First-principles data

Cp adsorbed on Al-terminated Al3Ta(110) by rev-vdW-DF2 -> net charge of the adsorbed species by Bader analysis -0.76 e, work function change upon adsorption at one adsorbate per 1.4 nm² 0.03 eV, highest-frequency harmonic mode of the adsorbate 3133 1/cm
OH-terminated amorphous SiO2 (4.1 OH nm⁻²), bis(ethylcyclopentadienyl)ruthenium adsorbed on a full inhibitor layer of butyl(dimethylamino)dimethylsilane (bound by SiMe2(nBu)(NMe2) + H* → SiC6H15* + C2H7N; 2.1 per nm²), 1.45 nm² supercell, gas pressure 10 Pa by transition-state theory on rev-vdW-DF2//r2SCAN+rVV10 (remark: not checked against measurements; one patch of a glass that a learned potential made; the slab has a lower form; with estimated vibrations) -> log10 θeq of the intact molecule at 250 °C, neglecting reactions -8.6
HfCl4 adsorbed on bare MgO(100), coverage 0.71 per nm², intact by ωB97M-V//r2SCAN+rVV10 (remark: not checked against measurements; a bond of the surface opens) -> ΔE_ads (negative means binding) -2.57 eV
amorphous InGaZnO4 (cooled at 270 K/ps), O atom (bonded to 1 In and 2 Ga at 1.82 to 2.31 Å), defect-free, quenched sample 5 by HSE06 on r2SCAN geometries (remark: such values missed their lab check; a learned potential made the glass) -> ¹⁷O quadrupole coupling constant (C_Q) -4.24 MHz